Crystal & Case & Method & Remark & Change in adsorption energy from the clean surface (positive if weaker) [eV] \\
\hline
Ir(cod)Cp adsorbed on Ir(111) precovered with 1.2 (Cp) per nm² & 1.61 nm² cell, cod: 1,5-cyclooctadiene & r2SCAN+rVV10//rev-vdW-DF2 & the same calculation in rev-vdW-DF2 missed its lab check on clean surfaces; it binds differently on the clean surface & 0.23 \\
BH₃ adsorbate on Rh(211) precovered with acetylacetonate (acac) at an areal density of 1.7 nm⁻² & 1.78 nm² cell, acac: acetylacetonate & RPBE//rev-vdW-DF2 & the same calculation in rev-vdW-DF2 missed its lab check on clean surfaces; the clean surface's cell may differ in width & 0.08 \\
Ru(chd)(CO)3 adsorbed on Ru(10-15) precovered with 1.2 chd per nm² & 1.69 nm² cell, chd: 1,3-cyclohexadiene & optB88-vdW//rev-vdW-DF2 & the same calculation in rev-vdW-DF2 missed its lab check on clean surfaces; an adsorbed state may be short-lived; it may split as it lands & 0.56 \\
Mo(CH2CHCHCH2)3 adsorbed on Mo(110) precovered with 11.4 O per nm² & 1.75 nm² cell & r2SCAN+rVV10//rev-vdW-DF2 & the same calculation in rev-vdW-DF2 missed its lab check on clean surfaces; an adsorbed state may be short-lived; the layer has a lower arrangement that the search missed; it binds differently on the clean surface & 4.94 \\